| compound | space group | case | functional | remark | result |
|---|---|---|---|---|---|
| rhombohedral InAl2P3 | R3 | neutral P vacancy (site 1 of 4), 48-atom cell, chemical potentials of the pure elements | PBEsol | - | defect formation energy 4.60 eV |
| Sr5CaZn6 | C2/m | La substituting for Sr (site 3 of 3), 1 in 15 | r2SCAN | - | density of states within about 0.4 eV of the Fermi level 0.675 states/eV per atom |
| Ti3W | Cmcm | (001) surface, 4.4 Å film | HSE06 | - | work function 4.08 eV |
| monoclinic TiRuO3 | P2_1/m | - | PBEsol+DMFT | - | largest lasting moment of a d shell in the paramagnet 0.036 μB; largest instantaneous moment of a d shell 1.172 μB |
| monoclinic Ti2V2C3 (001) | C2/m | slab thickness = 4.9 Å | PBEsol+DMFT | - | largest lasting moment of a d shell in the paramagnet 0.311 μB; largest instantaneous moment of a d shell 1.798 μB; mass enhancement of the quasiparticles 1.211 |
| Ti2Ag | I4/mmm | (100) surface, 5.8 Å film | PBEsol | - | work function 3.72 eV |
| ScZnIn2 | - | (001) film, about 7 Å thick ({0001} on the underlying hexagonal axes), with Hg for the outermost In | r2SCAN | - | density of states within about 0.2 eV of the Fermi level 0.518 states/eV per atom |
| rhombohedral Pt6Ga8Si | R-3 | neutral Ga vacancy (11-fold site), 30-atom cell, chemical potentials of the pure elements | SevenNet-0 (machine-learned potential) | doubtful: it relaxed to a cell whose proportions differ from the given one's by over 8% | defect formation energy 0.85 eV |
| tetragonal TaPt9Ga2 | P4/mmm | Pb replacing Ga, site fraction 1/8 | r2SCAN+SOC | - | density of states within about 0.4 eV of the Fermi level 0.383 states/eV per atom |
| tetragonal ordered Hf0.875Ti0.125C | P4/mmm | neutral Hf vacancy (site 4 of 4), supercell size: 32 atoms | MVS | - | density of states within about 0.4 eV of the Fermi level 0.227 states/eV per atom |
| triclinic ordered CdAs0.75P1.25 | P1 | - | HSE06 | - | density 4.596 g/cm³; mean distance to the nearest neighbour 2.359 Å; lattice constant a 5.350 Å; lattice constant b 5.540 Å; lattice constant c 10.11 Å; mean distance from P to its 2 nearest neighbours 2.259 Å |
| monoclinic ordered Sn0.125Si0.375Ge0.5 | Pm | neutral Sn vacancy (site 2 of 2), 32-atom cell, chemical potentials of the pure elements | r2SCAN | doubtful | defect formation energy 2.08 eV |